First-principles data

According to HSE06 hybrid DFT, ordered Hf₀.₂₅Zr₀.₅Ti₀.₂₅O₂ [Amm2, No. 38] (remark: doubtful: it includes the strain energy of another functional's geometry) has an energy relative to the composition-weighted average of HfZr₃O₈ and HfTi₃O₈ in their Amm2 forms of 38.08 meV per atom.